Computed values

| formula | space group | method | remark | result |
|---|---|---|---|---|
| monoclinic Y2W2O7 | C2/m, no. 12 | HSE | - | maximum absolute local magnetic moment on W (atomic-sphere integration) 1.38 μ_B |
| orthorhombic CaAuInGa | Cmc21, no. 36 | r²SCAN | - | real part of the relative permittivity at 633 nm -2.6; Im(ε) at 633 nm 20 |
| monoclinic Ag2P2O7 | C2/c, no. 15 | r²SCAN shifted to the HSE06 gap | - | static index of refraction (electronic only) 2.21; high-frequency dielectric constant 4.90; n(589 nm) 3.60; Δn (long-wavelength limit) 0.390; 589 nm birefringence 1.714; direct absorption edge (α = 1 μm⁻¹) 2.08 eV |
| tetragonal Au8Ge | I4/mmm, no. 139 | r²SCAN | metallic, and in good metals electrons carry most of the heat | B/G ratio 14.8; speed of sound (longitudinal) 2.97 km/s; transverse sound velocity 0.74 km/s; mean sound velocity vm 0.85 km/s; θD 97 K; lower limit of lattice thermal conductivity 0.37 W m⁻¹ K⁻¹ |
| tetragonal Ba2SbO2Se2 | I4/mmm, no. 139 | r²SCAN | - | T_vis of a 10 nm film 73 %; hyperbolic bandwidth 0.71 eV; interband ε2 averaged over 800–2500 nm 0.01 |
| NdBr2F | R3m | r²SCAN+rVV10 | 4f levels left out | theoretical E_gap 4.06 eV |
| monoclinic KNaMgCl4 | P21/m, no. 11 | r²SCAN+rVV10 | - | E_above_hull 81 meV per atom; cohesive energy 3.47 eV per atom; crystal density 2.04 g/cm3 |
| ScHfPt2 | Cmcm | r²SCAN | - | L* (CIELAB colour) 77; CIELAB a* 2; yellowness (b*) 12; chroma C* 12 |
| Mo2Fe5SiB2 | P4/mbm | r²SCAN | - | Vzz(B) 0.07 ×10²¹ V/m²; EFG asymmetry parameter η at the B site 0.15; B quadrupolar coupling constant CQ (absolute value) 0.068 MHz; frequency of the uppermost B NQR line 0.034 MHz |
| triclinic Ca3Fe7Si6O24 | P1, no. 1 | r²SCAN+U | - | C44 75.3 GPa; C55 81.0 GPa; C66 82.0 GPa; C14 0.0 GPa; C15 0.5 GPa; C16 0.8 GPa |
| monoclinic K2PbZn2S4 | C2/m, no. 12 | r²SCAN+rVV10 | - | average partial charge on potassium by Bader partitioning 0.82 e; average partial charge on lead by Bader partitioning 1.04 e; average partial charge on zinc by Bader partitioning 0.90 e; average partial charge on sulfur by Bader partitioning -1.12 e |
| trigonal Ag8AuF6 | P-3, no. 147 | r²SCAN | - | Vzz(F) 2.55 ×10²¹ V/m²; EFG asymmetry parameter η at the F site 0.77 |
| orthorhombic Cs2LiNbSe4 | Fddd, no. 70 | r²SCAN+rVV10 | - | density of states effective mass for electrons 1.2 m_0; Nc at 300 K 3.5e+19 cm⁻³; energy distance from the lowest conduction band to the next 0.12 eV; effective mass of a hole (m*h) 1.9 m_0; valence-band density-of-states effective mass 3.4 m_0; effective valence band density of states (300 K) 1.6e+20 cm⁻³ |
| orthorhombic Ti5TaAl2 | Pbam, no. 55 | r²SCAN | metallic, and in good metals electrons carry most of the heat | B/G ratio 1.84; speed of sound (longitudinal) 5.95 km/s; transverse sound velocity 3.34 km/s; mean sound velocity vm 3.72 km/s; θD 434 K; lower limit of lattice thermal conductivity 1.1 W m⁻¹ K⁻¹ |
| Sc2Mn5AlB2 | P4/mbm | r²SCAN | - | average partial charge on scandium by Bader partitioning 1.47 e; average partial charge on manganese by Bader partitioning -0.14 e; average partial charge on aluminum by Bader partitioning 0.19 e; average partial charge on boron by Bader partitioning -1.22 e |
| monoclinic LiLa2PtO6 | P21/c, no. 14 | r²SCAN | - | heat of formation -2.47 eV per atom |